CaMgBi, (100) film, about 9 Å thick (on the ordered crystal's own axes)
functional: DFT-LDA
density of states N(E) averaged over approximately EF ± 0.2 eV: 0.375 states/eV per atom

N₂V₃ (R3̄c, No. 167)
functional: HSE06 hybrid DFT
computed E_gap: 0.00 eV

vysotskite (PdS), Sb on the S site, 1/16 substitution
functional: r2SCAN meta-GGA
a-axis lattice constant: 6.511 Å
c-axis lattice parameter: 6.710 Å
mean distance between the dopant and its 4 nearest neighbours: 2.551 Å
relative change in mean atomic volume: 2.237 %

C₆Ge₆Si₃Sn (Pm, No. 6)
functional: r2SCAN meta-GGA
crystallographic density Dx: 5.231 g cm⁻³
average nearest-neighbor distance: 2.009 Å
a-axis lattice constant: 5.862 Å
b-axis lattice constant: 6.843 Å
c-axis lattice parameter: 5.936 Å
β (conventional cell): 108.6 deg